r²SCAN run on cubic Li₁₅PdTe₈ [F4̄3m, no. 216] finished: energy of formation = -1.09 eV/atom
r²SCAN run on TiMo3Sn2 [P3m1] finished: volume = 21.6 Å³/atom
r²SCAN run on tetragonal Mn₄Al₃Si₅ [P4mm, no. 99] finished: net moment = 0.74 μB/atom
r²SCAN run on hexagonal Mg₅Si [P6̄2m, no. 189] finished: net moment = 0.00 μB/atom
r²SCAN run on monoclinic Ba₂ZnO₃ [C2/c, no. 15] finished: net moment = 0.00 μB/atom
r²SCAN+rVV10 run on trigonal Zn₃HfS₅ [P3m1, no. 156] finished: volume = 20.6 Å³/atom
r²SCAN run on Ti4In3B2 [Pmmm] finished: energy of formation = -0.49 eV/atom
r²SCAN run on ZnSiN2 [R-3m], (01-12) surface finished: ionization energy = 5.00 eV